Mn21Au2C6 (space group R3m), far pair
functional: r²SCAN
remark: doubtful: it includes the strain energy of another functional's geometry
pair interaction energy (negative = attractive): 0.801 eV